Computed values

Formula & Space group & System & Theory & Remark & Result \\
\hline
ZrAg3 & I4/mmm & (112) surface & DFT-r2SCAN & - & WF 4.30 eV \\
Ag2MgSiSe3S & Cm & (010) surface & DFT-r2SCAN & - & E$_{surf}$ 0.45 J/m^2 \\
BaAc$_{2}$SbTe$_{2}$ & P$\bar{3}$m1, No. 164 & - & r²SCAN+rVV10 & - & shear modulus G 25 GPa; modulus of elasticity in tension 65 GPa \\
Ni$_{3}$Be$_{2}$ & P4/mmm, No. 123 & - & DFT-r2SCAN & - & incompressibility 202 GPa \\
KTlIn$_{2}$Se$_{4}$ & P4/mcc, No. 124 & (110)-oriented surface & r²SCAN+rVV10 & may be polar & E$_{surf}$ 0.75 J/m^2 \\
ZnAl$_{2}$Te$_{2}$Se$_{2}$ & C2, No. 5 & - & r²SCAN+rVV10 & - & incompressibility 42 GPa \\
BaLu$_{2}$Te$_{4}$ & Pnma, No. 62 & - & HSEsol & - & magnetic moment 0.00 μ_B/atom \\
GaAl2Se3 & P-3c1 & neutral Se vacancy & r²SCAN+D4 & - & change in total cell magnetization due to one vacancy 0.00 μB \\